First-principles data

Ta2W4Ti [R-3m] was studied in EAM (force field), where its lowest q = 0 optical phonon frequency ν_opt (minus sign if imaginary) equals 112.0 cm⁻¹. Within r2SCAN, Ga4AsPSb2 [I-4] (+1.5% uniaxial strain along [100], other dimensions held) is found to have a lowest q = 0 optical phonon frequency ν_opt (minus sign if imaginary) of 72.53 cm⁻¹. Within PET-OMAD-S (machine-learned potential), ZnInGaGeN₄ [Pm, No. 6] (in the ZnInGaSnN₄ lattice) is found to have a lowest q = 0 optical phonon frequency ν_opt (minus sign if imaginary) of 105.0 cm⁻¹. the Sr-Pd-Ag compound Sr₂Pd₂Ag [Immm, No. 71] (sheared by +1.5% between the [010] and [100] axes) was studied in PBEsol, where its lowest q = 0 optical phonon frequency ν_opt (minus sign if imaginary) equals 71.28 cm⁻¹. Within r2SCAN, Na₂TaSBr₅ [I4mm, No. 107] is found to have a lowest q = 0 optical phonon frequency ν_opt (minus sign if imaginary) of -56.00 cm⁻¹, an average high-frequency dielectric constant of 3.448 and a directionally averaged long-wavelength refractive index of 1.857. Within r2SCAN, Cd₄SSeTe₂ [R3m, No. 160] is found to have a lowest q = 0 optical phonon frequency ν_opt (minus sign if imaginary) of 23.89 cm⁻¹. Within PBEsol, Ba₄Se₂BrCl₃ [Cm, No. 8] (in the Sr₄Se₂BrCl₃ lattice) is found to have a lowest q = 0 optical phonon frequency ν_opt (minus sign if imaginary) of 32.51 cm⁻¹, an average high-frequency dielectric constant of 4.272 and a directionally averaged long-wavelength refractive index of 2.067. Within r2SCAN+D3(BJ), Al₂IClBr₄ [P1, No. 1] is found to have a lowest q = 0 optical phonon frequency ν_opt (minus sign if imaginary) of 64.38 cm⁻¹. the Pd-Cu-Zn compound PdCuZn [I4mm, No. 107] (in the PdAuZn lattice) was studied in HSE06, where its lowest q = 0 optical phonon frequency ν_opt (minus sign if imaginary) equals 115.3 cm⁻¹. Within PBEsol, barium platinum oxide (Ba₃PtO₄) [I4/mmm, No. 139] is found to have a lowest q = 0 optical phonon frequency ν_opt (minus sign if imaginary) of 15.01 cm⁻¹, an average high-frequency dielectric constant of 5.658 and a directionally averaged long-wavelength refractive index of 2.379. barium phosphide (Ba₂P) [Pnnm, No. 58] was studied in HSE06, where its lowest q = 0 optical phonon frequency ν_opt (minus sign if imaginary) equals 20.70 cm⁻¹. calcium tin lead telluride (Ca₃Sn₂PbTe₆) [C2/m, No. 12] was studied in SevenNet-0 (machine-learned potential), where its lowest q = 0 optical phonon frequency ν_opt (minus sign if imaginary) equals 18.50 cm⁻¹.